rev-vdW-DF2 predicts that RhAl(110) slab with Al/Rh termination and a N(CH<sub>3</sub>)<sub>2</sub> adsorbate layer (surface cell area 1.01 nm²) (remark: the surface itself rearranges; a forced packing, past saturation) has a WF at 6.9 per nm² of 3.68 eV and an average QTAIM (Bader) charge per adsorbate at 6.9 nm⁻² of -0.72 e. rev-vdW-DF2 predicts that H_ad on acac/Ru(0001) with an acac areal density of 2.5 nm⁻² (1.59 nm² cell, acac: acetylacetonate) (remark: this method missed its lab check on clean surfaces; the clean surface's cell may differ in width) has an adsorption energy relative to that on the clean surface (positive = destabilized) of -0.01 eV. r2SCAN meta-GGA predicts that an isolated [100] wire in vacuum, 1.68 nm in diameter, of cubic Cu (Fm-3m) (periodic cell containing 69 atoms) has a N(E<sub>F</sub>) of 0.312 states/(eV atom). r2SCAN meta-GGA gives C migration by the vacancy mechanism in rock-salt TiN (Fm-3m) (path: the lowest for long-range travel, on N's site, paired with a vacancy of N) (remark: a rival form or path lies close; not checked against measurements) a migration volume (positive if pressure raises the barrier) of 4.0 Å³, a minimum ∂E<sub>m</sub>/∂ε<sub>biax</sub> over orientations, (001) plane, tensile strain positive of -347 meV/%, a strain derivative of the migration barrier for biaxial strain in the (001) plane (tensile positive), maximum over orientations of 0 meV/%, a lower limit over orientations of the slope of hopping barrier versus tensile strain, uniaxial loading along [100] of -142 meV/% and a highest change in migration barrier per unit tensile strain over all orientations, uniaxial stress along [100] of 142 meV/%. rev-vdW-DF2 gives the band of the Hf-N stretch of N bonded to two C and Hf (mixed with the skeletal bend at N bonded to two C and Hf; the lower in wavenumber of 2 such; one mode per cell) at the reacting site before the step O-H* + O-Hf(C5H5)(NMe2)2* → (O)2Hf(C5H5)(NMe2)* + HNMe2 (earlier: HfCp(NMe2)3 binds at O-H and loses NMe2 as HNMe2) on amorphous SiO<sub>2</sub> with a surface OH density of 4.1 nm⁻² (cell area 1.5 nm²) (remark: such values missed their lab check in r2SCAN+rVV10; one small patch, and a learned potential made the glass) a harmonic vibrational frequency of 491 cm-1. RPBE//rev-vdW-DF2 predicts that the reaction RhCp(CO)2(g) + 17/6 H2(g) → Rh(s) + 2/3 CpH(g) + 2 CO(g) + 5/3 CH4(g) (remark: this method missed its lab check, putting depositions too far uphill) has a ΔE<sub>rxn</sub> (electronic) of -0.82 eV, a Gibbs free energy of reaction at 200 °C and 1 bar partial pressure of each gas of -1.03 eV, a Gibbs free energy of reaction at 300 °C and 1 bar partial pressure of each gas of -1.14 eV and a Gibbs free energy of reaction at 400 °C and 1 bar partial pressure of each gas of -1.24 eV. r2SCAN meta-GGA predicts that an O atom (bonded to 1 In and 3 Zn; 2.97 Å from the defect) at an O vacancy (charge +2; the missing O was bonded to 1 In, 1 Ga and 1 Zn; nearest metals In at 2.2 Å, Zn at 2.2 Å, Ga at 2.8 Å, Zn at 3.1 Å and In at 3.5 Å) in low-density a-InGaZnO<sub>4</sub> (ρ = 5.24 g/cm³) (remark: such values missed their lab check; a learned potential made the glass; includes a lasting rearrangement of the glass) has a C_Q(¹⁷O) of 3.09 MHz and an electric-field-gradient (EFG) asymmetry η of 0.65. r²SCAN + spin-orbit coupling gives tetragonal LuRu<sub>2</sub>Si<sub>2</sub> (I4/mmm) (r²SCAN geometry) a Fermi velocity averaged over the Fermi surface of 5.82 ×10⁵ m/s.